KAg$_{3}$ZrSe$_{2}$S$_{2}$ (Cmm2) | r2SCAN meta-GGA | average electron effective mass: 0.30 mₑ
NbRu$_{4}$Al$_{3}$ (Cmmm) | GGA-PBEsol | volume: 13.8 A^3/atom
Rb$_{4}$MoS$_{4}$ (P-43m) | r2SCAN meta-GGA | calculated bandgap energy: 0.82 eV
TiCo$_{2}$NiSi$_{5}$ (P3m1), +0.8% uniaxial strain parallel to [11-20] | r2SCAN meta-GGA | volume: 13.2 A^3/atom